Computed values

compound; system; method; remark; result
H-covered Si(001)-2×1; "reaction SnCl4(g) + H* → SnCl3* + HCl(g) (exchange with a surface group; the two bonds swap partners) at a surface Si atom, 2.36 nm² cell"; transition-state theory on ωB97M-V//r2SCAN+rVV10; "not checked against measurements; a higher saddle may lie on the way; other bonds change too"; "log10 of the number of barrier crossings per second per free site from the gas at 1 Torr, 400 °C -4.6; log10 of the number of barrier crossings per second per free site from the gas at 1 Torr, 600 °C -3.0; log10 of the number of barrier crossings per second per free site from the gas at 1 Torr, 800 °C -2.0; log10 of the number of barrier crossings per second per free site from the gas at 1 Torr, 1000 °C -1.2; log10 k (s⁻¹) for barrier crossing from the adsorbed state, 400 °C 3.4; log10 k (s⁻¹) for barrier crossing from the adsorbed state, 600 °C 5.6"
low-cristobalite SiO2(101) with 4.9 single silanol groups per square nanometre; "reaction O-BCl2* + H → O-BCl* + HCl (ligand's removal by a hydrogen atom; following O-H* + BCl3 → O-BCl2* + HCl; the grafted B is bonded to one O of the surface), A = 1.63 nm² per surface cell"; transition-state theory on RPBE//r2SCAN+rVV10; not checked against measurements; "log10 of the number of barrier crossings per second per free site from the gas at 1 Torr, 100 °C -5.3; log10 of the number of barrier crossings per second per free site from the gas at 1 Torr, 200 °C -3.0; log10 of the number of barrier crossings per second per free site from the gas at 1 Torr, 300 °C -1.5; log10 of the number of barrier crossings per second per free site from the gas at 1 Torr, 400 °C -0.5"